With r2SCAN-D4//ωB97X-D3(BJ), we obtain for the gas-phase DEA pathway from C2HF to the fragment anion CH⁻ and its neutral counterpart CF (parent molecule: fluoroacetylene) (remark: not checked against measurements) a thermochemical threshold energy at 0 K of 6.05 eV.
Calculations on the gas-phase reaction MoOF4 + cyclo[OSiH2OSiH2OSiH2OSiH2] → MoO(OSiH2OSiH2OSiH2OSiH2F)F3 (second reactant: a molecular model of a siloxane ring of four Si; surface modeled: silica) with PW6B95-D3(BJ)//ωB97X-D3(BJ) (remark: not checked against measurements; the new group bends back onto the metal, which a surface may not allow) yield a reaction enthalpy at 298 K of -81.3 kJ/mol.
Calculations on the (110) facet of RhAl, Al/Rh-terminated, with adsorbed C2H5 (slab area 1.01 × 10⁻¹⁴ cm² per cell) with r2SCAN+rVV10//rev-vdW-DF2 (remark: not checked against measurements) yield a mean formation energy per adsorbate (7.9 per nm², against CH4(g) and H2(g)) of 1.79 eV and a mean formation energy per adsorbate (8.9 per nm², against CH4(g) and H2(g)) of 2.04 eV.
Calculations on an isolated pair of neutral Li and Os atoms (lowest electronic state found, relative to the separate atoms) with scalar-relativistic r2SCAN (remark: not checked against measurements) yield an interaction energy (0.4 Å apart) of 710.1 eV, an interaction energy (0.45 Å apart) of 508.1 eV, an interaction energy (0.5 Å apart) of 370.2 eV and an interaction energy (0.6 Å apart) of 206.8 eV.
With r²SCAN, we obtain for the P interstitial in tetragonal TiAl (titanium aluminide) (P4/mmm) (p(PH3) = p(H2) = 1 bar, assuming no compound formation) (remark: not checked against measurements; run without spin, though r2SCAN would give the crystal moments) a log10 of the solubility in P atoms per host atom (100 °C) of -11.9, a log10 of the solubility in P atoms per host atom (400 °C) of -6.5 and a log10 of the solubility in P atoms per host atom (800 °C) of -3.9.
With r2SCAN-D4//ωB97X-D3(BJ), we obtain for the gas-phase dissociative ionization e⁻ + HCOOMe → CH3OCO⁺ + H + 2 e⁻ (parent molecule: methyl formate) a thermochemical threshold energy at 0 K of 11.52 eV.
With HSE06 ΔSCF on r2SCAN+rVV10 geometries, we obtain for a C atom (bonded to H, 2 C and Ru; C-C 1.42 to 1.43 Å, C-Ru 2.13 Å; one of 2 alike) of gaseous (benzene)(1,3-cyclohexadiene)ruthenium (Ru(C6H6)(chd)) (molecule in vacuo) (remark: its lab check passed, but lacked some of these elements) a core-level C 1s binding energy (from the vacuum level, calibrated to one measured line) of 289.72 eV and a core-level C 1s binding-energy shift (relative to C bonded to 4 H in gaseous CH4) of -1.12 eV.
Calculations on gaseous Mg(OH) (name: hydroxomagnesium) with binary-encounter-Bethe (BEB) theory on Hartree-Fock orbitals with an ωB97M-V threshold (remark: not checked against measurements) yield a peak total electron-impact ionization cross section of 5.05 Å² and an electron energy at the peak of the ionization cross section of 58 eV.
With r²SCAN, we obtain for a C–Ge defect pair (C_O–Ge_Al) in sapphire (alumina) (net charge -1 e) (remark: such values missed their lab check) an initial-state O 1s binding-energy shift from the perfect crystal (one atom 2.3 Å from the defect's centre, the lower in value of 2 sorts there) of -0.71 eV, an initial-state O 1s binding-energy shift from the perfect crystal (one atom 2.3 Å from the defect's centre, the higher in value of 2 sorts there) of 0.12 eV, an initial-state O 1s binding-energy shift from the perfect crystal (one atom 2.4 Å from the defect's centre, the lower in value of 2 sorts there) of -0.49 eV, an initial-state O 1s binding-energy shift from the perfect crystal (one atom 2.4 Å from the defect's centre, the higher in value of 2 sorts there) of 0.11 eV, an initial-state O 1s binding-energy shift from the perfect crystal (one atom 2.8 Å from the defect's centre) of -0.91 eV and an initial-state O 1s binding-energy shift from the perfect crystal (one atom 2.9 Å from the defect's centre) of 0.07 eV.
With optB88-vdW//rev-vdW-DF2, we obtain for the step from cyclo[C(CHCH2)CHCHCHCH]* and O* (initial state) to cyclo[C(CHCH)CHCHCHCH]* and OH* (final state) on the Rh(211) facet (remark: the same calculation in rev-vdW-DF2 missed its lab check) an activation barrier from the separately adsorbed reactants of 1.26 eV.
With r²SCAN, we obtain for interstitial Cl in amorphous In-Zn-O with an In/Zn atomic ratio of 1/1 (charge -1, as a chloride ion, with Cl bonded to Zn at 2.51 Å, In at 2.58 Å, Zn at 2.70 Å, In at 2.80 Å, In at 2.89 Å) (remark: a learned potential made the glass) a highest harmonic wavenumber of the defect's atoms, with the host held of 267 cm-1 and a Bader charge of that Cl of -0.69 e.
Calculations on the reaction CHCNCH* → CHCNC* + H* on Al/Ir-terminated IrAl(110) with harmonic transition-state theory on rev-vdW-DF2 (remark: this method missed its lab check on barriers) yield a log10 of the forward rate constant in s⁻¹ (200 °C) of 1.4, a log10 of the forward rate constant in s⁻¹ (300 °C) of 3.5, a log10 of the forward rate constant in s⁻¹ (400 °C) of 5.0 and a log10 of the backward rate constant in s⁻¹ (300 °C, per site at unit coverages) of 2.6.
With HSE06 on r2SCAN geometries, we obtain for an In atom (bonded to 5 O; to 6 O without the defect; 2.59 Å from the defect) at an O vacancy (charge +2; the missing O was bonded to 4 In and 1 Zn; nearest metals Zn at 2.2 Å, In at 2.5 Å, In at 2.6 Å, In at 2.7 Å and In at 2.8 Å) in a-In-Zn-O (cation ratio In:Zn = 5:1) (remark: such values missed their lab check, which had only other elements; a learned potential made the glass) a quadrupole coupling C_Q of ¹¹⁵In of -187 MHz.
Calculations on MoO2Cl2 adsorbed on a full inhibitor layer of acetic acid (bound by AcOH + OH* → C2H3O2* + H2O; 3.4 per nm²), less one molecule per cell, on amorphous WO3 with 4.1 × 10¹⁴ OH/cm² (model of W native oxide) (1.46 nm² of surface per supercell) with transition-state theory on ωB97M-V//r2SCAN+rVV10 (remark: not checked against measurements; one patch of a glass that a learned potential made; with estimated vibrations) yield a Arrhenius activation energy of molecular desorption (400 °C) of 0.80 eV, a log10 of the rate constant of molecular desorption in s⁻¹ (250 °C) of 9.7, a log10 of the rate constant of molecular desorption in s⁻¹ (400 °C) of 11.4 and a log10 of the rate constant of molecular desorption in s⁻¹ (550 °C) of 12.5.
With r2SCAN-D4//PBE0-D3(BJ), we obtain for the gas-phase reaction SiH3(NCO) → SiH2 + HNCO (remark: not checked against measurements) a reaction enthalpy at 298 K of 325.7 kJ/mol.
Calculations on orthorhombic PtLa (Cmcm) (single-crystalline, specularity parameter p = 0, average over crystal orientations) with RPBE + a Boltzmann size-effect model (remark: not checked against measurements; its bulk resistivity comes from a calculation that missed its lab check) yield a square-wire resistivity at 295 K (5 nm wide) of 43.6 μΩ cm, a square-wire resistivity at 295 K (10 nm wide) of 30.3 μΩ cm, a square-wire resistivity at 295 K (20 nm wide) of 23.8 μΩ cm and a square-wire resistivity at 295 K (50 nm wide) of 20.1 μΩ cm.
With LDA, we obtain for AlN in the flat-layer P6_3/mmc-type hexagonal structure (planarity imposed), 4.17% of cation sites occupied by Dy (σ = 0, single SQS configuration, Al46Dy2N48) (remark: not checked against measurements) a lattice constant a of 3.306 Å and a lattice constant c of 4.156 Å.
With PBEsol ΔSCF on r2SCAN+rVV10 geometries, we obtain for an O atom (in C2H4O2; bonded to C, and to Si of the surface) of reacted acetic acid (inserted into a surface Si-Si bond) on Si(100)-(2×1) with the dangling bond of every dimer atom saturated by one F (adsorbed at an areal density of 0.85/nm²) (remark: other products may be lower) a core-level O 1s binding energy (from the vacuum level of the adsorbate-free surface, calibrated to one measured line) of 538.04 eV.
With r2SCAN+rVV10, we obtain for Lu-substituted AlN in the rocksalt structure (Lu cation-site fraction 8.33%) (σ = 0, single SQS configuration, Al44Lu4N48) a mean Bader charge of Al of 2.54 e, a mean Bader charge of Lu of 1.94 e and a mean Bader charge of N of -2.49 e.
With r2SCAN+rVV10, we obtain for tetragonal (P42/nmc) HfO2:Ba with Ba at a cation-site fraction of 3.12% and compensating V_O at an O-site fraction of 1.56% (on a (001) polar-phase template at +1% epitaxial strain, in its own energetically favored orientation, one Hf31BaO63 quasirandom configuration) (remark: the tetragonal cell is distorted, and is tetragonal only on average) a volume per cation site of 34.08 Å³ and a mean in-plane stress (positive if tensile) of 4.5 GPa.
Calculations on the reaction PH3(g) → PH2* + H* (dissociative adsorption) at the two atoms of one dimer (bare Si and bare Si) on clean Si(001)-2×1 with one Sb atom just underneath the site (slab model with a 2.36 nm² lateral cell) with transition-state theory on RPBE//r2SCAN+rVV10 (remark: r2SCAN+rVV10 missed its lab check on barriers) yield a log10 of the rate constant of crossing the barrier in s⁻¹ (from the adsorbed state, 800 °C) of 9.5 and a log10 of the rate constant of crossing the barrier in s⁻¹ (from the adsorbed state, 1000 °C) of 10.0.
Calculations on interstitial Ru in B-Ta2O5 (C2/c) with DD-RSH-CAM (remark: a lower state may be missing; this method missed its lab check on levels) yield a zero phonon line (hole capture at charge +2) of 2.96 eV, a relaxation energy (hole capture at charge +2) of 1.08 eV, a mean phonon energy (hole capture at charge +2) of 65 meV, a lower bound on the Huang Rhys factor (hole capture at charge +2) of 16.7, a classical barrier to nonradiative capture (hole capture at charge +2) of 0.82 eV and an emission peak if radiative (hole capture at charge +2) of 1.89 eV.
With harmonic transition-state theory on rev-vdW-DF2, we obtain for the reaction CH3CHC(C)O* → CH2CHC(C)O* + H* on Ru(10-15) (remark: this method missed its lab check on barriers) a log10 of the forward rate constant in s⁻¹ (200 °C) of 9.3, a log10 of the forward rate constant in s⁻¹ (300 °C) of 9.9, a log10 of the forward rate constant in s⁻¹ (400 °C) of 10.3 and a log10 of the backward rate constant in s⁻¹ (300 °C, per site at unit coverages) of 6.8.
With harmonic transition-state theory on r2SCAN+rVV10//rev-vdW-DF2, we obtain for the surface reaction Si2H6_ads + F_ads → SiH3SiH2_ads + HF_ads on Ru/Si-terminated CsCl-structure RuSi(110) (remark: the same calculation in rev-vdW-DF2 missed its lab check on barriers; an adsorbate has partly split) a log10 of the forward rate constant in s⁻¹ (200 °C, per site at unit coverages) of -2.0, a log10 of the forward rate constant in s⁻¹ (300 °C, per site at unit coverages) of 0.7 and a log10 of the forward rate constant in s⁻¹ (400 °C, per site at unit coverages) of 2.6.